Simulation summary

C$_{22}$H$_{20}$CuN$_4$O$_6$ (P$\bar{1}$) by r2SCAN+rVV10 -> electrons per atom (filled shells, C 2p) 2.6, band centre from the valence band top (filled shells, C 2p) -5.40 eV, electrons per atom (filled shells, O 2p) 4.5, band centre from the valence band top (filled shells, O 2p) -4.10 eV
lanthanum aluminum carbide (La$_6$Al$_2$C) (Fm$\bar{3}$m) by DFT-r2SCAN -> electrons per atom (filled shells, C 2p) 2.9, band centre from the Fermi level (filled shells, C 2p) -2.49 eV
AgOF$_2$ (C2) by r2SCAN+rVV10 -> electrons per atom (filled shells, Ag 4d) 9.3, band centre from the valence band top (filled shells, Ag 4d) -2.63 eV, electrons per atom (filled shells, O 2p) 3.7, band centre from the valence band top (filled shells, O 2p) -4.59 eV, electrons per atom (filled shells, F 2p) 5.6, band centre from the valence band top (filled shells, F 2p) -3.45 eV
barium lanthanum titanium oxide (BaLa$_2$Ti$_3$O$_{10}$) (P2$_1$/m) by DFT-r2SCAN -> electrons per atom (filled shells, Ti 3d) 2.0, band centre from the valence band top (filled shells, Ti 3d) -2.82 eV, electrons per atom (filled shells, O 2p) 4.9, band centre from the valence band top (filled shells, O 2p) -1.91 eV